First-principles data

PET-MAD-S 1.6 (machine-learned potential) predicts that ordered PbS$_{0.5}$Se$_{0.5}$ in P4/mmm ((001)-plane biaxial strain: +1.2%) has a strain energy E$_s$ of 3.227 meV per atom and an average in-plane stress (tensile positive) of 1.482 GPa. MACE-MPA-0 (machine-learned potential) predicts that InScLu$_2$N$_4$ in I$\bar{4}$m2 ((110)-plane biaxial strain: -1.5%) has a strain energy E$_s$ of 7.990 meV per atom and an average in-plane stress (tensile positive) of -6.875 GPa. rigid-ion Morse (force field) gives GeSiO4 in P-421m (+2% biaxial strain in the (001) plane) a strain energy E$_s$ of 9.251 meV per atom and an average in-plane stress (tensile positive) of 7.902 GPa. PBE+D3(BJ) gives Sb$_2$Se$_2$Te in R$\bar{3}$m ((0001)-plane biaxial strain: +1%) a strain energy E$_s$ of 1.360 meV per atom and an average in-plane stress (tensile positive) of 0.793 GPa. PET-OMat-S (machine-learned potential) gives BiIn$_2$Br in Imm2 ((001)-plane biaxial strain: +2.25%) (remark: doubtful: it relaxed to a cell whose proportions differ from the given one's by over 8%) a strain energy E$_s$ of 5.355 meV per atom and an average in-plane stress (tensile positive) of 1.127 GPa. PET-OMat-S (machine-learned potential) predicts that TaW4 in C2/m (+2.4% biaxial strain in the (001) plane, other dimensions held) has a strain energy E$_s$ of 34.35 meV per atom and an average in-plane stress (tensile positive) of 13.20 GPa. GGA-PBEsol predicts that ordered Si$_{0.5}$Ge$_{0.5}$ in P3m1 (ε = +3.6% along [11$\bar{2}$0], all other strain components zero) has a strain energy E$_s$ of 13.23 meV per atom and a uniaxial stress (tension positive) of 5.326 GPa. PET-OMAD-S (machine-learned potential) predicts that AlInY$_6$N$_8$ in C2/m (+0.75% axial strain in the [100] direction) has a strain energy E$_s$ of 0.644 meV per atom and a uniaxial stress (tension positive) of 2.071 GPa. DFT-LDA predicts that zinc-blende GaN in F-43m (+1.5% biaxial strain in the (001) plane) (remark: doubtful: it includes the strain energy of another functional's geometry) has a strain energy E$_s$ of 14.97 meV per atom. optB88-vdW gives Sn$_4$As$_3$ in R$\bar{3}$m (+3.6% axial strain in the [1$\bar{1}$00] direction) a strain energy E$_s$ of 7.566 meV per atom and a uniaxial stress (tension positive) of 2.275 GPa. GGA-PBEsol gives ThGeSe in I4/mmm (ε = +2.4% along [100], all other strain components zero) a strain energy E$_s$ of 6.646 meV per atom and a uniaxial stress (tension positive) of 3.775 GPa. GFN1-xTB (tight binding) predicts that ordered Si$_{0.5}$Ge$_{0.25}$Sn$_{0.25}$ in R3m (+0.5% axial strain in the [0001] direction) has a strain energy E$_s$ of 0.220 meV per atom and a uniaxial stress (tension positive) of 0.561 GPa. GGA-PBE gives Sn$_2$Zn$_2$P$_3$As in C2 ((010)-plane biaxial strain: +2%) a strain energy E$_s$ of 5.778 meV per atom and an average in-plane stress (tensile positive) of 1.813 GPa. GGA-PBE gives In2GaAlO6 in P-6m2 (+3% uniaxial strain along [0001]) a strain energy E$_s$ of 6.181 meV per atom and a uniaxial stress (tension positive) of 6.060 GPa. PET-OMat-S (machine-learned potential) gives Bi-IV ((001)-plane biaxial strain: +1%) a strain energy E$_s$ of 1.027 meV per atom and an average in-plane stress (tensile positive) of 0.484 GPa. GGA-PBE gives CuGaAsBr in I212121 (+3.38% shear strain between [100] and [010]) a strain energy E$_s$ of 2.762 meV per atom.